Q: What does CCSD(T)//ωB97X-D3(BJ) give for gaseous SiMe2(nPr) (name: dimethyl(propyl)silicon)?
A: The adiabatic electron affinity is 1.01 eV.

Task: estimate the r2SCAN + a Boltzmann size-effect model result for bct In ((111) single crystal, transport along [1-10], fully diffuse surface scattering (p = 0)).
Answer: thin-film resistivity at 295 K (5 nm thick) 17.4 μΩ cm, thin-film resistivity at 295 K (10 nm thick) 13.8 μΩ cm and thin-film resistivity at 295 K (20 nm thick) 11.8 μΩ cm

Task: estimate the PBEsol result for Ta_Cu in theta-Al2Cu (space group I4/mcm, No. 140) (remark: not checked against measurements).
Answer: change in formation energy at a hydrostatic volume change of -1.5% 148 meV, change in formation energy at a hydrostatic volume change of +1.5% -141 meV, change in formation energy at -2% biaxial strain in the (001) plane 264 meV, change in formation energy at +2% biaxial strain in the (001) plane -223 meV, change in formation energy at -1% strain under uniaxial stress along [100] 38 meV and change in formation energy at +1% strain under uniaxial stress along [100] -36 meV

Q: What does r2SCAN on HSE06 geometries give for the V_N-B_Si associate in beta-Si3N4 (charge +1, spin 1/2, on the N site with 3 Si at a mean 1.73 Å, about Cs symmetry, nucleus: Si with 4 N at 1.72 to 1.75 Å, 2.98 Å from the atom with the most spin, mean of 2 alike) (remark: this charge is never the stable one)?
A: The net spin on the atom (in its Voronoi cell) is 0.004 electrons.